At the r2SCAN+rVV10 level, the reaction N-H* + MoCp2H2 → N-MoH(C5H5)2* + H2 (MoCp2H2 = bis(cyclopentadienyl)dihydridomolybdenum) at a full inhibitor layer of acetylacetone (enol) (bound by Hacac + NH2* → C5H7O2* + NH3; 3.4 per nm²), less one molecule per cell, on amorphous Si₃N₄ with surface densities of 4.3 NH₂ and 4.3 NH per nm² (1.16 nm² cell) (remark: a spectator ligand has slipped on or left its metal; an unconfirmed saddle; one patch of a glass that a learned potential made; the slab has a lower form) shows a reacting H-H distance at the transition state of 0.83 Å, a reacting Mo-N distance at the transition state of 2.24 Å, a reacting N-H distance at the transition state of 1.70 Å and a reacting Mo-H distance at the transition state of 1.97 Å.